{"formula": "cubic diamond (C)", "case": "complex of Mg at a substitutional site and Sn at a substitutional site, q = -1, S = 1/2, approximately C1 symmetry", "xc": "DD-PBE0 on HSE06 geometries", "total spin population on the C atoms [electrons]": 0.98, "total spin population on the Mg atoms [electrons]": 0.02, "total spin population on the Sn atoms [electrons]": 0.01}
{"formula": "4H-SiC", "sg": "P6_3mc", "case": "complex of substitutional Sc on the Si site and O at an interstitial site, 4H host, nearly Cs-symmetric S = 1/2 center at the silicon k site, net charge 0", "xc": "PBEsol on HSE06 geometries", "total spin population on the C atoms [electrons]": 0.76, "total spin population on the O atoms [electrons]": 0.07, "total spin population on the Sc atoms [electrons]": 0.09, "total spin population on the Si atoms [electrons]": 0.08}